First-principles data

Crystal  Symmetry  Functional  Shear modulus [GPa]  Young's modulus [GPa]
Hg2Cd2ZnTe5  I-4m2  DFT (r2SCAN)  15  41
ScHf2Sn  Cmcm  r²SCAN+rVV10  53  133
Ta5Ga2Si  No. 140  DFT (r2SCAN)  128  318
ilmenite-type CoTiO3  -  r²SCAN+U  77  204
Y4Te3  Cmmm  DFT (r2SCAN)  28  72
Ag2CdSiSe2S2  No. 5  DFT (r2SCAN)  16  43
Li2CuAl  F-43m  DFT (r2SCAN)  37  91
ZrTa3B4  No. 25  DFT (r2SCAN)  201  481
Sc2ZrOs2Cd  P-3m1  DFT (r2SCAN)  58  153
NiHfBr6  No. 163  r²SCAN+rVV10  11  28
BaZn(BO3)F  No. 174  r²SCAN+rVV10  32  88
Ba2Zn(PO4)2  No. 12  DFT (r2SCAN)  23  62
Pa2PtAl3  No. 194  DFT (r2SCAN)  75  188
Cu6Zn3Ga  P21/m  DFT (r2SCAN)  43  117
ScFe2  No. 227  DFT (r2SCAN)  65  165
Fe5Ge  No. 164  DFT (r2SCAN)  47  129
Bi2InTe4  No. 166  r²SCAN+rVV10  14  37
Sc6AsS3  No. 12  DFT (r2SCAN)  49  122
MnFeB2  No. 11  DFT (r2SCAN)  183  436
Nd4Mg3Co2  No. 10  DFT (r2SCAN)  19  50
Hf3Bi2Sb  Cmcm  DFT (r2SCAN)  58  146
Cs4Ca3Cl10  No. 139  r²SCAN+rVV10  12  31
natisite-type Li2VSiO5  -  DFT (r2SCAN)  67  169
TiTa2Se4  No. 12  DFT-PBEsol  58  145